According to r²SCAN+U, CoMnO3 (R-3) (at 600 K) has a lattice thermal conductivity of 8.1 W/(m K), an isotopically pure lattice thermal conductivity of 8.1 W/(m K), a lattice thermal conductivity in 100 nm grains of 5.7 W/(m K), a lattice thermal diffusivity of 2.1 mm²/s, an isochoric heat capacity of 3.92 MJ/(m³ K) and a heat capacity weighted anharmonic linewidth percent of frequency of 2.3. At the DFT-r2SCAN level, Sn2SeS (Pmc2_1) (remark: signs depend on the cell's orientation) shows a second-harmonic coefficient (d33) of 17.6 pm/V, a second-harmonic coefficient (d31) of -9.61 pm/V and a second-harmonic coefficient (d32) of -2.01 pm/V.